Ag2Pd6Pt [C2/m] by r2SCAN meta-GGA => Ag-site V_zz -0.86 ×10²¹ V/m², silver electric field gradient (EFG) asymmetry parameter 0.66
Li2Na2NpO4 [C2/m] by r²SCAN+U => V/N 13.3 Å3/atom
Ga2In12Sn5 [C2/m] by r2SCAN meta-GGA => mean net atomic charge of In from Bader analysis 0.11 e, mean net atomic charge of Ga from Bader analysis -0.26 e, mean net atomic charge of Sn from Bader analysis -0.15 e
HfMoPdZr [P4mm] by r2SCAN meta-GGA => calculated bandgap energy 0.00 eV